Within DFT-r2SCAN, T′-phase Pr2CuO4 (T = 600 K) is found to have a median mean free path of heat-carrying phonons of 5.0 nm, a median v_g of heat-carrying phonons of 3.1 km s⁻¹ and a median τ of heat-carrying phonons of 2.3 ps.
KVO2(SeO4)·3H2O in P21 was studied in DFT-r2SCAN, where its mean on-site interatomic force constant (IFC) for K equals 29 N/m, its mean on-site interatomic force constant (IFC) for V equals 662 N/m, its mean on-site interatomic force constant (IFC) for H equals 264 N/m, its mean on-site interatomic force constant (IFC) for Se equals 940 N/m and its mean on-site interatomic force constant (IFC) for O equals 370 N/m.
Within DFT-r2SCAN, MgNb2S4 in Pnnm, no. 58 is found to have a d_NN(Nb–S) of 2.48 Å and a d_NN(Mg–S) of 2.52 Å.
SnMo6Se8 Chevrel phase was studied in DFT-r2SCAN, where its E_f equals -0.57 eV per atom.